{"compound": "Ga3Pd5", "space_group": "Pbam", "system": "interstitial hydrogen atom (H_i)", "method": "r²SCAN", "binding energy of one added H atom [eV]": -0.75, "volume that one added H atom takes up [Å³]": 3.8, "change of the cell's net moment with one H atom added [μB]": 0.00}
{"compound": "Ta4ZrB10", "space_group": "P-6m2", "system": "interstitial hydrogen atom (H_i)", "method": "r²SCAN", "binding energy of one added H atom [eV]": -0.63, "volume that one added H atom takes up [Å³]": 1.3, "change of the cell's net moment with one H atom added [μB]": 0.00}